With PET-OMat-S (machine-learned potential), we obtain for ordered RbSr$_{0.5}$Ca$_{0.5}$As$_{0.5}$P$_{0.5}$ (Pmm2, no. 25) (1/1 superlattice) a Voigt–Reuss–Hill shear modulus of 9.08 GPa, an aggregate Young's modulus Y (VRH) of 23.60 GPa, a maximum zone-centre phonon frequency ω$_{max}$ of the modelled cell of 215.3 cm⁻¹, a Voigt-Reuss-Hill Poisson ratio ν$_{VRH}$ of 0.299, an aggregate compressional wave velocity V$_{P}$ of 3.233 km s⁻¹ and a transverse sound velocity v$_{t}$ of the polycrystalline aggregate of 1.730 km s⁻¹. Calculations on PtIrW$_{2}$ (Pmm2, no. 25) (1/1 superlattice) with SevenNet-0 (machine-learned potential) yield a Voigt–Reuss–Hill shear modulus of 71.44 GPa, an aggregate Young's modulus Y (VRH) of 200.4 GPa, a maximum zone-centre phonon frequency ω$_{max}$ of the modelled cell of 141.4 cm⁻¹, a Voigt-Reuss-Hill Poisson ratio ν$_{VRH}$ of 0.402, an aggregate compressional wave velocity V$_{P}$ of 4.651 km s⁻¹ and a transverse sound velocity v$_{t}$ of the polycrystalline aggregate of 1.880 km s⁻¹. With MACE-MPA-0 (machine-learned potential), we obtain for Cr$_{4}$NbHf (F$\bar{4}$3m, no. 216) a Voigt–Reuss–Hill shear modulus of 69.09 GPa, an aggregate Young's modulus Y (VRH) of 186.0 GPa, a C$_{11}$ of 275.5 GPa, a C$_{12}$ of 164.5 GPa, a C$_{44}$ of 79.99 GPa and a Voigt-Reuss-Hill Poisson ratio ν$_{VRH}$ of 0.346. With DFT-r2SCAN, we obtain for ordered Al$_{0.5}$Ga$_{0.5}$N (R3m, no. 160) (1/1 superlattice) a Voigt–Reuss–Hill shear modulus of 121.7 GPa, an aggregate Young's modulus Y (VRH) of 304.9 GPa, a Voigt-Reuss-Hill Poisson ratio ν$_{VRH}$ of 0.252, a Vickers hardness H$_{V}$ from an empirical formula of 18.38 GPa, an aggregate compressional wave velocity V$_{P}$ of 8.805 km s⁻¹ and a transverse sound velocity v$_{t}$ of the polycrystalline aggregate of 5.067 km s⁻¹. Calculations on RuNb$_{5}$ (C2/m, no. 12) with PET-OMAD-S (machine-learned potential) yield a Voigt–Reuss–Hill shear modulus of 53.39 GPa, an aggregate Young's modulus Y (VRH) of 145.5 GPa, a maximum zone-centre phonon frequency ω$_{max}$ of the modelled cell of 222.0 cm⁻¹, a Voigt-Reuss-Hill Poisson ratio ν$_{VRH}$ of 0.362, an aggregate compressional wave velocity V$_{P}$ of 5.150 km s⁻¹ and a transverse sound velocity v$_{t}$ of the polycrystalline aggregate of 2.394 km s⁻¹. Calculations on ZrTiMn2Co2 (P-4m2) (2 + 2 superlattice) with PET-OMat-S (machine-learned potential) yield a Voigt–Reuss–Hill shear modulus of 59.99 GPa, an aggregate Young's modulus Y (VRH) of 158.2 GPa, a Voigt-Reuss-Hill Poisson ratio ν$_{VRH}$ of 0.318, an aggregate compressional wave velocity V$_{P}$ of 5.457 km s⁻¹, a transverse sound velocity v$_{t}$ of the polycrystalline aggregate of 2.818 km s⁻¹ and a θ$_{D}$^el of 395.1 K. Calculations on Pt$_{2}$NiCo (Pmmm, no. 47) (1/1 superlattice) with PET-OMat-S (machine-learned potential) yield a Voigt–Reuss–Hill shear modulus of 94.02 GPa, an aggregate Young's modulus Y (VRH) of 242.0 GPa, a Voigt-Reuss-Hill Poisson ratio ν$_{VRH}$ of 0.287, an aggregate compressional wave velocity V$_{P}$ of 4.469 km s⁻¹, a transverse sound velocity v$_{t}$ of the polycrystalline aggregate of 2.442 km s⁻¹ and a θ$_{D}$^el of 341.6 K. Calculations on MoPdPt (Cmmm) (1 + 1 superlattice) with SevenNet-l3i5 (machine-learned potential) yield a Voigt–Reuss–Hill shear modulus of 59.15 GPa, an aggregate Young's modulus Y (VRH) of 162.8 GPa, a Voigt-Reuss-Hill Poisson ratio ν$_{VRH}$ of 0.376, an aggregate compressional wave velocity V$_{P}$ of 4.564 km s⁻¹, a transverse sound velocity v$_{t}$ of the polycrystalline aggregate of 2.036 km s⁻¹ and a θ$_{D}$^el of 274.8 K. With PET-OMat-S (machine-learned potential), we obtain for InTi$_{3}$Zr$_{3}$Hf (P$\bar{6}$m2, no. 187) (1/1 superlattice) a Voigt–Reuss–Hill shear modulus of 28.02 GPa, an aggregate Young's modulus Y (VRH) of 76.35 GPa, a C$_{11}$ of 131.8 GPa, a C$_{12}$ of 84.93 GPa, a C$_{13}$ of 61.54 GPa and a C$_{33}$ of 151.7 GPa. Calculations on Pt$_{3}$Ni$_{3}$Ti$_{4}$ (Amm2, no. 38) (1/1 superlattice) with EAM (force field) yield a Voigt–Reuss–Hill shear modulus of 38.90 GPa, an aggregate Young's modulus Y (VRH) of 107.8 GPa, a maximum zone-centre phonon frequency ω$_{max}$ of the modelled cell of 291.9 cm⁻¹, a Voigt-Reuss-Hill Poisson ratio ν$_{VRH}$ of 0.386, an aggregate compressional wave velocity V$_{P}$ of 4.397 km s⁻¹ and a transverse sound velocity v$_{t}$ of the polycrystalline aggregate of 1.894 km s⁻¹. With SevenNet-0 (machine-learned potential), we obtain for SnAg$_{2}$As$_{2}$ (P$\bar{3}$m1, no. 164) a Voigt–Reuss–Hill shear modulus of 16.66 GPa, an aggregate Young's modulus Y (VRH) of 45.56 GPa, a C$_{11}$ of 72.65 GPa, a C$_{12}$ of 47.92 GPa, a C$_{13}$ of 49.02 GPa and a C$_{33}$ of 78.16 GPa. Calculations on SnInNb$_{6}$ (Pm$\bar{3}$, no. 200) (1/1 superlattice) with SevenNet-l3i5 (machine-learned potential) yield a Voigt–Reuss–Hill shear modulus of 42.43 GPa, an aggregate Young's modulus Y (VRH) of 117.0 GPa, a maximum zone-centre phonon frequency ω$_{max}$ of the modelled cell of 190.9 cm⁻¹, a Voigt-Reuss-Hill Poisson ratio ν$_{VRH}$ of 0.379, an aggregate compressional wave velocity V$_{P}$ of 5.025 km s⁻¹ and a transverse sound velocity v$_{t}$ of the polycrystalline aggregate of 2.218 km s⁻¹. Calculations on GaIr$_{3}$Y$_{2}$ (R$\bar{3}$m, no. 166) with MACE-MPA-0 (machine-learned potential) yield a Voigt–Reuss–Hill shear modulus of 49.05 GPa, an aggregate Young's modulus Y (VRH) of 132.9 GPa, a C$_{11}$ of 231.6 GPa, a C$_{12}$ of 107.6 GPa, a C$_{13}$ of 111.8 GPa and a C$_{33}$ of 246.4 GPa. With DFT-PBEsol, we obtain for SnAlAg$_{2}$Co$_{4}$ (P4/mmm, no. 123) (1/1 superlattice) a Voigt–Reuss–Hill shear modulus of 51.04 GPa, an aggregate Young's modulus Y (VRH) of 138.4 GPa, a C$_{11}$ of 280.1 GPa, a C$_{12}$ of 39.76 GPa, a C$_{13}$ of 156.2 GPa and a C$_{33}$ of 187.8 GPa. Calculations on CrVB$_{2}$ (C2/m, no. 12) (2/2 superlattice) with PET-OMat-S (machine-learned potential) yield a Voigt–Reuss–Hill shear modulus of 219.9 GPa, an aggregate Young's modulus Y (VRH) of 517.2 GPa, a Voigt-Reuss-Hill Poisson ratio ν$_{VRH}$ of 0.176, an aggregate compressional wave velocity V$_{P}$ of 9.699 km s⁻¹, a transverse sound velocity v$_{t}$ of the polycrystalline aggregate of 6.082 km s⁻¹ and a θ$_{D}$^el of 969.6 K. With SevenNet-0 (machine-learned potential), we obtain for Co$_{2}$YGe (Cmcm, no. 63) a Voigt–Reuss–Hill shear modulus of 43.23 GPa, an aggregate Young's modulus Y (VRH) of 116.5 GPa, a maximum zone-centre phonon frequency ω$_{max}$ of the modelled cell of 258.9 cm⁻¹, a Voigt-Reuss-Hill Poisson ratio ν$_{VRH}$ of 0.348, an aggregate compressional wave velocity V$_{P}$ of 5.088 km s⁻¹ and a transverse sound velocity v$_{t}$ of the polycrystalline aggregate of 2.458 km s⁻¹. With MEAM (force field), we obtain for Ni$_{8}$FeCr (P4/n, no. 85) (2/2 superlattice) a Voigt–Reuss–Hill shear modulus of 76.18 GPa, an aggregate Young's modulus Y (VRH) of 200.8 GPa, a Voigt-Reuss-Hill Poisson ratio ν$_{VRH}$ of 0.318, an aggregate compressional wave velocity V$_{P}$ of 5.758 km s⁻¹, a transverse sound velocity v$_{t}$ of the polycrystalline aggregate of 2.975 km s⁻¹ and a θ$_{D}$^el of 444.0 K. With PET-OMat-S (machine-learned potential), we obtain for Pd2Si (Fm-3m) a Voigt–Reuss–Hill shear modulus of 35.36 GPa, an aggregate Young's modulus Y (VRH) of 98.66 GPa, a maximum zone-centre phonon frequency ω$_{max}$ of the modelled cell of 307.1 cm⁻¹, a Voigt-Reuss-Hill Poisson ratio ν$_{VRH}$ of 0.395, an aggregate compressional wave velocity V$_{P}$ of 4.894 km s⁻¹ and a transverse sound velocity v$_{t}$ of the polycrystalline aggregate of 2.037 km s⁻¹. Calculations on Al$_{2}$PtPdLaAg (P2/m, no. 10) (1/1 superlattice) with SevenNet-l3i5 (machine-learned potential) yield a Voigt–Reuss–Hill shear modulus of 24.49 GPa, an aggregate Young's modulus Y (VRH) of 67.91 GPa, a Voigt-Reuss-Hill Poisson ratio ν$_{VRH}$ of 0.387, an aggregate compressional wave velocity V$_{P}$ of 3.959 km s⁻¹, a transverse sound velocity v$_{t}$ of the polycrystalline aggregate of 1.703 km s⁻¹ and a θ$_{D}$^el of 212.0 K. Calculations on Sc6AsPS4 (Pmmm) (1 + 1 superlattice) with PET-OMat-S (machine-learned potential) yield a Voigt–Reuss–Hill shear modulus of 55.23 GPa, an aggregate Young's modulus Y (VRH) of 138.7 GPa, a Voigt-Reuss-Hill Poisson ratio ν$_{VRH}$ of 0.255, an aggregate compressional wave velocity V$_{P}$ of 6.674 km s⁻¹, a transverse sound velocity v$_{t}$ of the polycrystalline aggregate of 3.825 km s⁻¹ and a θ$_{D}$^el of 478.6 K. With MACE-MPA-0 (machine-learned potential), we obtain for FeCrGe$_{2}$ (Fm$\bar{3}$m, no. 225) a Voigt–Reuss–Hill shear modulus of 15.25 GPa, an aggregate Young's modulus Y (VRH) of 42.98 GPa, a C$_{11}$ of 122.0 GPa, a C$_{12}$ of 56.85 GPa, a C$_{44}$ of 8.67 GPa and a maximum zone-centre phonon frequency ω$_{max}$ of the modelled cell of 149.1 cm⁻¹. With PET-OMat-S (machine-learned potential), we obtain for Zr$_{2}$Ge (I4/mcm, no. 140) a Voigt–Reuss–Hill shear modulus of 84.00 GPa, an aggregate Young's modulus Y (VRH) of 204.3 GPa, a C$_{11}$ of 212.9 GPa, a C$_{12}$ of 62.87 GPa, a C$_{13}$ of 71.99 GPa and a C$_{33}$ of 242.6 GPa. With MACE-MPA-0 (machine-learned potential), we obtain for Cr6CoRh (P-4m2) (2 + 2 superlattice) a Voigt–Reuss–Hill shear modulus of 78.45 GPa, an aggregate Young's modulus Y (VRH) of 202.7 GPa, a Voigt-Reuss-Hill Poisson ratio ν$_{VRH}$ of 0.292, an aggregate compressional wave velocity V$_{P}$ of 5.715 km s⁻¹, a transverse sound velocity v$_{t}$ of the polycrystalline aggregate of 3.098 km s⁻¹ and a θ$_{D}$^el of 449.1 K. Calculations on NbTaZrN (P4mm, no. 99) (1/1 superlattice) with PET-OMat-S (machine-learned potential) yield a Voigt–Reuss–Hill shear modulus of 64.96 GPa, an aggregate Young's modulus Y (VRH) of 174.7 GPa, a maximum zone-centre phonon frequency ω$_{max}$ of the modelled cell of 533.0 cm⁻¹, a Voigt-Reuss-Hill Poisson ratio ν$_{VRH}$ of 0.345, an aggregate compressional wave velocity V$_{P}$ of 5.206 km s⁻¹ and a transverse sound velocity v$_{t}$ of the polycrystalline aggregate of 2.533 km s⁻¹. With SevenNet-0 (machine-learned potential), we obtain for Ir$_{5}$WTi$_{3}$Ta$_{3}$ (Cmmm, no. 65) (2/2 superlattice) (remark: doubtful: it relaxed to a cell whose proportions differ from the given one's by over 8%) a Voigt–Reuss–Hill shear modulus of 35.00 GPa, an aggregate Young's modulus Y (VRH) of 99.98 GPa, a Voigt-Reuss-Hill Poisson ratio ν$_{VRH}$ of 0.428, an aggregate compressional wave velocity V$_{P}$ of 4.179 km s⁻¹, a transverse sound velocity v$_{t}$ of the polycrystalline aggregate of 1.480 km s⁻¹ and a θ$_{D}$^el of 199.3 K. Calculations on CdCo$_{2}$Nd (Pmma, no. 51) with PET-OMat-S (machine-learned potential) yield a Voigt–Reuss–Hill shear modulus of 38.41 GPa, an aggregate Young's modulus Y (VRH) of 98.95 GPa, a maximum zone-centre phonon frequency ω$_{max}$ of the modelled cell of 239.0 cm⁻¹, a Voigt-Reuss-Hill Poisson ratio ν$_{VRH}$ of 0.288, an aggregate compressional wave velocity V$_{P}$ of 3.960 km s⁻¹ and a transverse sound velocity v$_{t}$ of the polycrystalline aggregate of 2.161 km s⁻¹. With SevenNet-0 (machine-learned potential), we obtain for chalcopyrite SnMgSb$_{2}$ a Voigt–Reuss–Hill shear modulus of 9.44 GPa, an aggregate Young's modulus Y (VRH) of 26.28 GPa, a C$_{11}$ of 50.10 GPa, a C$_{12}$ of 36.15 GPa, a C$_{13}$ of 35.60 GPa and a C$_{33}$ of 50.42 GPa. With MACE-MPA-0 (machine-learned potential), we obtain for Hf3Al (Pmmn) a Voigt–Reuss–Hill shear modulus of 47.50 GPa, an aggregate Young's modulus Y (VRH) of 125.0 GPa, a maximum zone-centre phonon frequency ω$_{max}$ of the modelled cell of 202.8 cm⁻¹, a Voigt-Reuss-Hill Poisson ratio ν$_{VRH}$ of 0.316, an aggregate compressional wave velocity V$_{P}$ of 3.920 km s⁻¹ and a transverse sound velocity v$_{t}$ of the polycrystalline aggregate of 2.033 km s⁻¹. With PET-MAD-S 1.6 (machine-learned potential), we obtain for HfZrTiRuN4 (P2/m) (1 + 1 superlattice) a Voigt–Reuss–Hill shear modulus of 125.0 GPa, an aggregate Young's modulus Y (VRH) of 321.1 GPa, a maximum zone-centre phonon frequency ω$_{max}$ of the modelled cell of 579.7 cm⁻¹, a Voigt-Reuss-Hill Poisson ratio ν$_{VRH}$ of 0.284, an aggregate compressional wave velocity V$_{P}$ of 6.703 km s⁻¹ and a transverse sound velocity v$_{t}$ of the polycrystalline aggregate of 3.682 km s⁻¹. With DFT-r2SCAN, we obtain for Pb$_{2}$Ba (P$\bar{3}$m1, no. 164) a Voigt–Reuss–Hill shear modulus of 16.98 GPa, an aggregate Young's modulus Y (VRH) of 43.54 GPa, a C$_{11}$ of 63.72 GPa, a C$_{12}$ of 21.23 GPa, a C$_{13}$ of 24.17 GPa and a C$_{33}$ of 39.45 GPa. With SevenNet-0+D3(BJ) (machine-learned potential), we obtain for GaAgSeS (Pmm2, no. 25) (1/1 superlattice) a Voigt–Reuss–Hill shear modulus of 13.35 GPa, an aggregate Young's modulus Y (VRH) of 37.21 GPa, a maximum zone-centre phonon frequency ω$_{max}$ of the modelled cell of 298.3 cm⁻¹, a Voigt-Reuss-Hill Poisson ratio ν$_{VRH}$ of 0.393, an aggregate compressional wave velocity V$_{P}$ of 3.799 km s⁻¹ and a transverse sound velocity v$_{t}$ of the polycrystalline aggregate of 1.593 km s⁻¹. Calculations on ScPtPdCd (I-4m2) with MACE-MPA-0 (machine-learned potential) yield a Voigt–Reuss–Hill shear modulus of 46.53 GPa, an aggregate Young's modulus Y (VRH) of 124.3 GPa, a C$_{11}$ of 175.1 GPa, a C$_{12}$ of 70.31 GPa, a C$_{13}$ of 122.4 GPa and a C$_{33}$ of 184.1 GPa.